Calculated properties

harmonic transition-state theory on RPBE//rev-vdW-DF2 run on reaction Al(CH3)(Cp)* → Al(CH3)* + (Cp)* on Al/Co-terminated CoAl(110) (remark: an adsorbate's ring lies on the surface, and has nearly left its metal; may include the slab's own magnetism) finished: log10 k_fwd (s⁻¹) at 200 °C = 9.3, log10 k_fwd (s⁻¹) at 300 °C = 10.0, log10 k_fwd (s⁻¹) at 400 °C = 10.6
harmonic transition-state theory on r2SCAN+rVV10//rev-vdW-DF2 run on reaction Rh(C2H4)2(Cp)* → Rh(C2H4)(Cp)* + C2H4* on Rh(211) precovered with 7.9 NH per nm², 1.78 nm² of surface per periodic cell (remark: the same calculation in rev-vdW-DF2 missed its lab check on clean surfaces' barriers; the layer rearranges into a higher form than its reference, and a lower one may exist; the slab's lower magnetic state isn't used; may be too fast, as any rise to the separated fragments isn't counted) finished: log10 k_fwd (s⁻¹) at 200 °C = 5.2, log10 k_fwd (s⁻¹) at 300 °C = 6.1, log10 k_fwd (s⁻¹) at 400 °C = 6.8
harmonic transition-state theory on rev-vdW-DF2 run on the reaction Hf(NH3)CpCl3* → Hf(NH2)CpCl3* + H* on Hf/N-terminated HfN(100) (remark: this method missed its lab check on barriers; an adsorbate's ring lies on the surface, and has nearly left its metal; the barrier may be far too high, as the path may not begin at the reactant's lowest pose) finished: log10 k_fwd (s⁻¹) at 200 °C = -7.0, log10 k_fwd (s⁻¹) at 300 °C = -3.7, log10 k_fwd (s⁻¹) at 400 °C = -1.3
harmonic transition-state theory on RPBE//rev-vdW-DF2 run on reaction Cu(CF2C(O)CHC(CF3)O)(hfac)* → Cu(CF2C(O)CHC(CF3)O)* + hfac* on Al/Cu-terminated η2-CuAl(001) (axes b < c < a), hfac: hexafluoroacetylacetonate (remark: only an estimate, as no saddle converged; further bonds break past the saddle) finished: log10 k_fwd (s⁻¹) at 200 °C = 13.0, log10 k_fwd (s⁻¹) at 300 °C = 13.1, log10 k_fwd (s⁻¹) at 400 °C = 13.1, lg(k_rev/s⁻¹) at 300 °C, site-normalised, unit coverages = 8.7
harmonic transition-state theory on RPBE//rev-vdW-DF2 run on N2H4(ads) → NH2NH(ads) + H(ads) on Mo(110) at a CH2CHCHCH2 precoverage of 1.8 nm⁻², 1.12 nm² of surface per periodic cell (remark: the layer has a lower arrangement that the search missed) finished: log10 k_fwd (s⁻¹) at 200 °C = 9.5, log10 k_fwd (s⁻¹) at 300 °C = 10.2, log10 k_fwd (s⁻¹) at 400 °C = 10.6, lg(k_rev/s⁻¹) at 300 °C, site-normalised, unit coverages = -0.7
harmonic transition-state theory on r2SCAN+rVV10//rev-vdW-DF2 run on the reaction Zr(cyclo[C(CH3)CHCCHCH])* → Zr* + cyclo[C(CH3)CHCCHCH]* on Al-terminated D023-ZrAl3(110) (remark: the same calculation in rev-vdW-DF2 missed its lab check on barriers) finished: log10 k_fwd (s⁻¹) at 200 °C = -12.1, log10 k_fwd (s⁻¹) at 300 °C = -7.7, log10 k_fwd (s⁻¹) at 400 °C = -4.5, lg(k_rev/s⁻¹) at 300 °C, site-normalised, unit coverages = 6.6
harmonic transition-state theory on optB88-vdW//rev-vdW-DF2 run on the reaction Ni(CH2CHCH2)(Cp)* → Ni(CH2CHCH2)* + (Cp)* on Ni/Si-terminated NiSi(111) precovered with 3.5 CH3 per nm², 1.16 nm² cell (remark: the same calculation in rev-vdW-DF2 missed its lab check on clean surfaces' barriers; the layer rearranges into a higher form than its reference, and a lower one may exist; the barrier may be far too high, as the path may not begin at the reactant's lowest pose; may be too fast, as any rise to the separated fragments isn't counted) finished: log10 k_fwd (s⁻¹) at 200 °C = 5.1, log10 k_fwd (s⁻¹) at 300 °C = 6.4, log10 k_fwd (s⁻¹) at 400 °C = 7.3
harmonic transition-state theory on r2SCAN+rVV10//rev-vdW-DF2 run on the reaction H2* → 2 H* on Al-terminated θ-CuAl2(001) precovered with 4.8 N(CH3)2 per nm², 1.46 nm² cell (remark: the same calculation in rev-vdW-DF2 missed its lab check on clean surfaces' barriers; the surface itself rearranges; the search may have missed a lower arrangement of the layer) finished: log10 k_fwd (s⁻¹) at 200 °C = 2.0, log10 k_fwd (s⁻¹) at 300 °C = 3.3, log10 k_fwd (s⁻¹) at 400 °C = 4.3, lg(k_rev/s⁻¹) at 300 °C, site-normalised, unit coverages = 5.8, log₁₀ of the reaction probability per gas-surface collision at 300 °C, without blocking by the layer = -8.7
harmonic transition-state theory on optB88-vdW//rev-vdW-DF2 run on CH3OH* → CH3* + OH* elementary step on ruthenium (0001) with 2.5 acac ligands per square nanometre, 1.59 nm² cell, acac: acetylacetonate (remark: the same calculation in rev-vdW-DF2 missed its lab check on clean surfaces' barriers; the barrier may be too high, as the path starts above the reactants' lowest state; the barrier may be too low, as DFT didn't follow the whole path) finished: log10 k_fwd (s⁻¹) at 200 °C = -0.8, log10 k_fwd (s⁻¹) at 300 °C = 1.8, log10 k_fwd (s⁻¹) at 400 °C = 3.7, lg(k_rev/s⁻¹) at 300 °C, site-normalised, unit coverages = -6.9, log₁₀ of the reaction probability per gas-surface collision at 300 °C, without blocking by the layer = -7.9
harmonic transition-state theory on optB88-vdW//rev-vdW-DF2 run on the reaction Hf(CH3O)(CH3)* → Hf(CH3O)* + CH3* on Si-terminated HfSi(210) (axes b < c < a) (remark: the same calculation in rev-vdW-DF2 missed its lab check on barriers) finished: log10 k_fwd (s⁻¹) at 200 °C = -2.9, log10 k_fwd (s⁻¹) at 300 °C = -0.2, log10 k_fwd (s⁻¹) at 400 °C = 1.7, lg(k_rev/s⁻¹) at 300 °C, site-normalised, unit coverages = 10.5
harmonic transition-state theory on r2SCAN+rVV10//rev-vdW-DF2 run on MoCl5* → MoCl4* + Cl* on Si-terminated tetragonal MoSi2(112) with 4.8 Cl/nm² preadsorbed, 1.24 nm² of surface per periodic cell (remark: the same calculation in rev-vdW-DF2 missed its lab check on clean surfaces' barriers; the surface itself rearranges; the layer rearranges into a higher form than its reference, and a lower one may exist; it may split as it lands; may be too fast, as any rise to the separated fragments isn't counted) finished: log10 k_fwd (s⁻¹) at 200 °C = 6.9, log10 k_fwd (s⁻¹) at 300 °C = 7.9, log10 k_fwd (s⁻¹) at 400 °C = 8.7
harmonic transition-state theory on optB88-vdW//rev-vdW-DF2 run on reaction IrCp(CO)2* + O* → IrCp(CO)* + CO2* on Ir(111) precovered with 7.4 O per nm², 1.61 nm² of surface per periodic cell (remark: the same calculation in rev-vdW-DF2 missed its lab check on clean surfaces' barriers; the barrier may be far too high, as the path may not begin at the reactant's lowest pose; may be too fast, as any rise to the separated fragments isn't counted) finished: common logarithm of the rate constant of the forward reaction in s⁻¹ per site, at 200 °C and unit coverages = 1.7, common logarithm of the rate constant of the forward reaction in s⁻¹ per site, at 300 °C and unit coverages = 3.7, common logarithm of the rate constant of the forward reaction in s⁻¹ per site, at 400 °C and unit coverages = 5.1
harmonic transition-state theory on RPBE//rev-vdW-DF2 run on elementary step Al(C2H5)Cl* + * → AlCl* + C2H5* on Al-terminated Ni2Al3(10-11) (remark: the barrier may be too low, as DFT didn't follow the whole path) finished: log10 k_fwd (s⁻¹) at 200 °C = 7.8, log10 k_fwd (s⁻¹) at 300 °C = 8.5, log10 k_fwd (s⁻¹) at 400 °C = 9.1, lg(k_rev/s⁻¹) at 300 °C, site-normalised, unit coverages = 3.6
harmonic transition-state theory on optB88-vdW//rev-vdW-DF2 run on the reaction SiH2Cl2* → SiH2Cl* + Cl* on Si-terminated MnP-type RhSi(011) (axes b < a < c) precovered with 12.6 Si per nm², 1.58 nm² cell (remark: the same calculation in rev-vdW-DF2 missed its lab check on clean surfaces' barriers; the search may have missed a lower arrangement of the layer) finished: log10 k_fwd (s⁻¹) at 200 °C = 6.4, log10 k_fwd (s⁻¹) at 300 °C = 7.4, log10 k_fwd (s⁻¹) at 400 °C = 8.1, log10 of the reaction probability per incident gas molecule at 300 °C = -4.2
harmonic transition-state theory on r2SCAN+rVV10//rev-vdW-DF2 run on SiH3CH3* → SiH2CH3* + H* on Si-terminated C54-TiSi2(111) with 8.8 Br/nm² preadsorbed, 1.36 nm² of surface per periodic cell (remark: the same calculation in rev-vdW-DF2 missed its lab check on clean surfaces' barriers; the surface itself rearranges; an adsorbed state may be short-lived; the layer has a lower arrangement that the search missed; the search may have missed a lower arrangement of the layer; may include a further rebuilding of the surface; the layer is metastable) finished: log10 k_fwd (s⁻¹) at 200 °C = 0.0, log10 k_fwd (s⁻¹) at 300 °C = 1.9, log10 k_fwd (s⁻¹) at 400 °C = 3.2
harmonic transition-state theory on RPBE//rev-vdW-DF2 run on the reaction SiH3CH3* → CH3* + SiH3* on Ru/Si-terminated CsCl-type RuSi(110) precovered with 6.2 CO per nm², 0.97 nm² cell (remark: it may split as it lands; the surface itself rearranges) finished: log10 k_fwd (s⁻¹) at 200 °C = -5.3, log10 k_fwd (s⁻¹) at 300 °C = -2.2, log10 k_fwd (s⁻¹) at 400 °C = 0.0
harmonic transition-state theory on optB88-vdW//rev-vdW-DF2 run on the reaction SiH4* → SiH3* + H* on Ni-terminated δ-Ni2Si(100) (axes b < a < c) precovered with 2.9 PF3 per nm², 1.05 nm² cell (remark: the same calculation in rev-vdW-DF2 missed its lab check on clean surfaces' barriers) finished: log10 k_fwd (s⁻¹) at 200 °C = 13.0, log10 k_fwd (s⁻¹) at 300 °C = 13.0, log10 k_fwd (s⁻¹) at 400 °C = 13.0, log₁₀ of the reaction probability per gas-surface collision at 300 °C, without blocking by the layer = 0.0
harmonic transition-state theory on RPBE//rev-vdW-DF2 run on the reaction Ru(CO)* → Ru* + CO* on Al-terminated RuAl(100) precovered with 16.7 O per nm², 1.07 nm² cell (remark: the surface itself rearranges; the layer rearranges into a lower form than its reference; the layer has a lower arrangement that the search missed; counts from the reactant's rearranged layer; the top may be too high, as its layer is in a higher form than the reactant's; only an estimate, as no saddle converged; may be too fast, as any rise to the separated fragments isn't counted) finished: log10 k_fwd (s⁻¹) at 200 °C = -3.4, log10 k_fwd (s⁻¹) at 300 °C = -0.6, log10 k_fwd (s⁻¹) at 400 °C = 1.5
harmonic transition-state theory on optB88-vdW//rev-vdW-DF2 run on AlI3* → AlI2* + I* on Cl-precovered Al/Ni-terminated NiAl(110) (7.5 Cl/nm²), 0.94 nm² of surface per periodic cell (remark: the same calculation in rev-vdW-DF2 missed its lab check on clean surfaces' barriers; it may split as it lands; the saddle has no imaginary mode on a rigid slab; may be too fast, as any rise to the separated fragments isn't counted) finished: log10 k_fwd (s⁻¹) at 200 °C = 7.5, log10 k_fwd (s⁻¹) at 300 °C = 8.4, log10 k_fwd (s⁻¹) at 400 °C = 9.0
harmonic transition-state theory on r2SCAN+rVV10//rev-vdW-DF2 run on the reaction WBr5* + AlH2* → WBr4* + AlH2Br* on W(110) (remark: the same calculation in rev-vdW-DF2 missed its lab check on barriers; the path may rise further; a much lower path may exist; only an estimate, as no saddle converged; further bonds break past the saddle) finished: common logarithm of the rate constant of the forward reaction in s⁻¹ per site, at 200 °C and unit coverages = -27.1, common logarithm of the rate constant of the forward reaction in s⁻¹ per site, at 300 °C and unit coverages = -20.1, common logarithm of the rate constant of the forward reaction in s⁻¹ per site, at 400 °C and unit coverages = -15.1, lg(k_rev/s⁻¹) at 300 °C, site-normalised, unit coverages = -29.3
harmonic transition-state theory on optB88-vdW//rev-vdW-DF2 run on reaction Sc(Me-amd)Cp2* → Sc(CH3NC(CH3)NCH2)Cp2* + H* on Al/Sc-terminated Al3Sc(111) precovered with 6.9 CH3 per nm², 2.03 nm² cell, Me-amd: N,N'-dimethylacetamidinate (remark: the same calculation in rev-vdW-DF2 missed its lab check on clean surfaces' barriers; may be too fast, as any rise to the separated fragments isn't counted) finished: log10 k_fwd (s⁻¹) at 200 °C = -5.2, log10 k_fwd (s⁻¹) at 300 °C = -2.2, log10 k_fwd (s⁻¹) at 400 °C = -0.1, log₁₀ of the reaction probability per gas-surface collision at 300 °C, without blocking by the layer = -13.5
harmonic transition-state theory on rev-vdW-DF2 run on Si2H6* dissociation to SiH3SiH2* + H* on the (111) face of Si-terminated CoSi2 carrying 0.7 diisopropyl-diazabutadiene per nm², 1.49 nm² cell, iPr-dad: 1,4-diisopropyl-1,4-diazabutadiene (remark: this method missed its lab check on clean surfaces' barriers) finished: log10 k_fwd (s⁻¹) at 200 °C = 7.4, log10 k_fwd (s⁻¹) at 300 °C = 8.2, log10 k_fwd (s⁻¹) at 400 °C = 8.8, lg(k_rev/s⁻¹) at 300 °C, site-normalised, unit coverages = -0.2, log₁₀ of the reaction probability per gas-surface collision at 300 °C, without blocking by the layer = -3.1
harmonic transition-state theory on optB88-vdW//rev-vdW-DF2 run on the reaction TiCpCl3* → TiCl3* + (Cp)* on Si/Ti-terminated Ti5Si3(0001) (remark: the same calculation in rev-vdW-DF2 missed its lab check on barriers; the program warned about an electronic state; it probably has a faster way to split; the saddle is mainly another motion than the bond's breaking) finished: log10 k_fwd (s⁻¹) at 200 °C = 0.3, log10 k_fwd (s⁻¹) at 300 °C = 2.6, log10 k_fwd (s⁻¹) at 400 °C = 4.2, lg(k_rev/s⁻¹) at 300 °C, site-normalised, unit coverages = -12.9, log10 of the reaction probability per incident gas molecule at 300 °C = 0.0
harmonic transition-state theory on optB88-vdW//rev-vdW-DF2 run on H elimination from adsorbed SiHCl3 to adsorbed SiCl3 on Si-terminated PtSi(011) (lattice axes b < a < c) carrying 5.1 F/nm², 1.58 nm² of surface per periodic cell (remark: the same calculation in rev-vdW-DF2 missed its lab check on clean surfaces' barriers; may be too fast, as any rise to the separated fragments isn't counted) finished: log10 k_fwd (s⁻¹) at 200 °C = 2.8, log10 k_fwd (s⁻¹) at 300 °C = 4.3, log10 k_fwd (s⁻¹) at 400 °C = 5.4, log₁₀ of the reaction probability per gas-surface collision at 300 °C, without blocking by the layer = -8.0